DFT results

At the ωB97X-D3(BJ) level, the gas-phase reaction CoCp(CO)2 + SiH(OSiH3)3 → CoH(CO)2 + Si(OSiH3)3(cyclo[CHCHCHCHCH]) (second reactant: a molecular model of a hydride; surface modeled: silica) (remark: spin-contaminated) shows an activation entropy at 298 K and 1 bar relative to the separated reactants on the singlet surface of -203.9 J/(mol K) and a ΔE_ZPE (singlet TS minus separated reactants) of -4.8 kJ mol⁻¹.
According to ωB97X-D3(BJ), the gas-phase silylation GeH4 + SiHCl3 → GeH3SiCl3 + H2 has an activation entropy at 298 K and 1 bar relative to the separated reactants on the singlet surface of -139.0 J/(mol K) and a ΔE_ZPE (singlet TS minus separated reactants) of 0.9 kJ mol⁻¹.
According to ωB97X-D3(BJ), the gas-phase silylation RhCl3 + SiHCl3 → Rh(SiCl3)Cl2 + HCl (remark: a ground state's spin is unsure) has an activation entropy at 298 K and 1 bar relative to the separated reactants on the singlet surface of -172.3 J/(mol K) and a ΔE_ZPE (singlet TS minus separated reactants) of -4.0 kJ mol⁻¹.
According to ωB97X-D3(BJ), the gas-phase silylation Cu(iPr-amd) + SiH2Cl2 → Cu(SiHCl2) + HiPr-amd (HiPr-amd: N,N'-diisopropylacetamidine, iPr-amd: N,N'-diisopropylacetamidinate) has an activation entropy at 298 K and 1 bar relative to the separated reactants on the singlet surface of -181.7 J/(mol K) and a ΔE_ZPE (singlet TS minus separated reactants) of -2.9 kJ mol⁻¹.
According to ωB97X-D3(BJ), gas-phase abstraction from Si(OCH₃)₄ by atomic oxygen to form Si(OCH₂)(OCH₃)₃ and OH has a Δ‡S at 298 K and 1 bar (triplet path, vs. separated reactants) of -115.5 J/(mol K) and a ΔE_ZPE (triplet TS minus separated reactants) of -12.7 kJ mol⁻¹.
At the ωB97X-D3(BJ) level, the ligand-exchange pathway from Sn(CH₃)₃Cl + Al(CH₃)₃ to Sn(CH₃)₄ + Al(CH₃)₂Cl in the gas phase shows an activation entropy at 298 K and 1 bar relative to the separated reactants on the singlet surface of -194.1 J/(mol K) and a ΔE_ZPE (singlet TS minus separated reactants) of 8.3 kJ mol⁻¹.
At the ωB97X-D3(BJ) level, the abstraction ZrF₄(g) + GeH₃(g) → ZrF₃(g) + GeH₃F(g) shows an entropy of the doublet transition state relative to the separated reactants at 298 K and 1 bar of -135.1 J/(mol K) and a ZPE contribution to ΔH‡ relative to the separated reactants on the doublet surface of 8.1 kJ mol⁻¹.
At the ωB97X-D3(BJ) level, the gas-phase reaction Ru(dmpd)2 + Si(NH2)4 → Ru(dmpd)(NH2) + Si(NH2)3(CH(C(CH2)(CH3))2) (second reactant: a molecular model of an amino group; surface modeled: silicon nitride; dmpd: 2,4-dimethylpentadienyl) (remark: another of the model's groups binds in the highest saddle, which may lie too low) shows an activation entropy at 298 K and 1 bar relative to the separated reactants on the singlet surface of -188.3 J/(mol K) and a ΔE_ZPE (singlet TS minus separated reactants) of 6.7 kJ mol⁻¹.
At the ωB97X-D3(BJ) level, the gas-phase oxidative addition Rh(acac)(cod) + CH4 → RhH(acac)(CH3)(cod) (acac: acetylacetonate, cod: 1,5-cyclooctadiene) shows an activation entropy at 298 K and 1 bar relative to the separated reactants on the singlet surface of -134.7 J/(mol K) and a ΔE_ZPE (singlet TS minus separated reactants) of -1.4 kJ mol⁻¹.
According to ωB97X-D3(BJ), the gas-phase protolysis Mo((CH3)3CN)2Cl2 + HCOOH → Mo((CH3)3CN)2(HCOO)Cl + HCl has an activation entropy at 298 K and 1 bar relative to the separated reactants on the singlet surface of -179.1 J/(mol K) and a ΔE_ZPE (singlet TS minus separated reactants) of -6.7 kJ mol⁻¹.
At the ωB97X-D3(BJ) level, the gas-phase abstraction SiH2I2 + CF3 → SiHI2 + CHF3 shows an entropy of the doublet transition state relative to the separated reactants at 298 K and 1 bar of -135.1 J/(mol K) and a ZPE contribution to ΔH‡ relative to the separated reactants on the doublet surface of -7.3 kJ mol⁻¹.
At the ωB97X-D3(BJ) level, the gas-phase reaction Ta(CH₃)₃(OH)Cl + H₂O → Ta(CH₃)₃(OH)₂ + HCl shows an activation entropy at 298 K and 1 bar relative to the separated reactants on the singlet surface of -150.1 J/(mol K) and a ΔE_ZPE (singlet TS minus separated reactants) of -4.8 kJ mol⁻¹.